DFT results

r²SCAN+rVV10 gives the removal of one surface atom as Zr(g) on ZrN(100) slab, initially bare, with H surface coverage of 7.2 atoms per square nanometre (cell area 0.84 nm²) (remark: not checked against measurements; a rebuilt layer, which a real surface needn't reach; an upper bound) a lowest removal energy found among the sites, with any ligands supplied by the surface of 8.67 eV.

DD-r²SCAN gives Y on Hf's site next to interstitial H in monoclinic HfO2 in P21/c (net spin 1 μB at charge -1 and 0 μB at charge -2, in a metastable form at charge -2) (remark: one charge is never the lowest (negative U); a lower electronic state was found; the pair isn't bound at some charges; the host also self-traps holes; such values missed their lab check) a vertical luminescence energy for valence-band hole capture, initial defect charge -2 of 5.47 eV.